monoclinic HfO2 in P21/c, Sr on Hf's site next to Ti on Hf's site, charge -1, spin 1/2, about C1 symmetry, nucleus: O with 1 Ti at 1.86 Å, 1 Hf at 2.12 Å, 1 O at 2.12 Å and 1 Sr at 2.50 Å, 2.12 Å from the atom with the most spin by r2SCAN on HSE06 geometries (remark: this charge is never the stable one; in a test radical the isotropic part was over 25% off the all-electron value) -> ¹⁷O Fermi contact term -74.6 MHz, anisotropic ¹⁷O hyperfine coupling constant b (A∥ = a + 2b) -59.4 MHz